formula, system, theory, remark, result
non-crystalline In-Zn oxide of metal composition In:Zn = 1:1, "O atom (neighbours Zn at 2.04 Å (which has 5 O), In at 2.06 Å (5 O), Zn at 2.15 Å (5 O), In at 2.21 Å (5 O); 2.55 Å from the defect) at interstitial H (charge -1; as H on metal; nearest metals In at 1.8 Å, Zn at 1.9 Å, In at 2.5 Å, In at 2.8 Å and Zn at 2.8 Å)", LAK ΔSCF on r2SCAN geometries, "not checked against measurements; a learned potential made the glass; usually not the lowest form at this charge; without the cell's charged background, about 0.2 eV higher per unit of positive charge", O 1s core-level shift (CLS) from the mean O binding energy in the pristine film -1.13 eV
wurtzite GaN co-doped with Zn (16.7% of cation sites) and Zr (16.7% of cation sites), "(0001) thin film under +2% biaxial strain, one quasirandom Ga₃₂Zn₈Zr₈N₄₈ supercell, monodomain state", LDA, not checked against measurements, "piezoelectric tensor component e33 2.44 C/m²; piezoelectric tensor component e31 -0.41 C/m²; piezoelectric tensor component e15 -0.20 C/m²; e31,eff of a substrate-clamped thin film -1.56 C/m²"
polar orthorhombic (Pca21) ZrO₂ with Ti on 6.25% of the cation sites, "(111) layer under equibiaxial strain of +2%, one Zr₃₀Ti₂O₆₄ special quasi-random cell, domain-wall-free switching through Pbcm with oxygen displaced across the cation layers", HSE06 on r2SCAN+rVV10 geometries, -, computed band gap (at the transition state) 4.64 eV
non-crystalline In–Ga–Zn oxide with [In]:[Ga]:[Zn] = 1:4:1, "O atom (bonded to 2 Ga and 1 Zn; 3.54 Å from the defect) at an O vacancy (charge +2; the missing O was bonded to 2 In and 1 Ga; nearest metals Ga at 2.2 Å, In at 2.5 Å, In at 2.6 Å, Ga at 3.1 Å and In at 3.4 Å)", r2SCAN, "not checked against measurements; a learned potential made the glass; without the cell's charged background, about 0.2 eV higher per unit of positive charge; with the core hole its sign may differ", "ΔEB(O 1s, initial state) with respect to the pristine-film O average 0.27 eV; O 1s binding energy shift in the initial-state approximation, relative to the same atom without the defect 0.30 eV"